Calculated properties

With r2SCAN+D3(BJ), we obtain for a sheet of BiSbSe2Te an ionization energy of 5.8 eV.